Calculations on the reaction O-H* + Ti(NMe2)4 → O-Ti(NMe2)3* + HNMe2 (Ti(NMe2)4 = tetrakis(dimethylamido)titanium) on a-SiO2 with a surface OH coverage of 4.1 per nm² (cell footprint 1.45 nm², gas pressure set to 10 Pa) with transition-state theory on optB88-vdW//r2SCAN+rVV10 (remark: r2SCAN+rVV10 missed its lab check on sticking probabilities; a higher saddle may lie on the way; an unconfirmed saddle; one patch of a glass that a learned potential made; the saddle may be that of another motion; the slab has a lower form; with estimated vibrations) yield a log10 of the rate constant of the reaction from the adsorbed state in s⁻¹ (250 °C) of 11.1, a log10 of the reverse rate constant in s⁻¹ (250 °C) of 11.1 and a log10 of the reaction probability per collision (250 °C) of 0.0.
With transition-state theory on optB88-vdW//r2SCAN+rVV10, we obtain for the reaction N-H* + Hf(MeCp)2Me(OMe) → N-Hf(MeCp)2Me* + MeOH (Hf(MeCp)2Me(OMe) = methoxo(methyl)bis(methylcyclopentadienyl)hafnium) at a full inhibitor layer of acetylacetone (enol) (bound by Hacac + NH2* → C5H7O2* + NH3; 3.4 per nm²), less one molecule per cell, on amorphous Si3N4 film surface with NH2 and NH site densities of 4.3 and 4.3 nm⁻², respectively (cell footprint 1.16 nm², gas pressure set to 10 Pa) (remark: not checked against measurements; a higher saddle may lie on the way; a spectator ligand has slipped on or left its metal; its edge-sharing tetrahedra may be unusually reactive; one patch of a glass that a learned potential made; the slab has a lower form; with estimated vibrations) a log10 of the rate constant of the reaction from the adsorbed state in s⁻¹ (250 °C) of -22.1.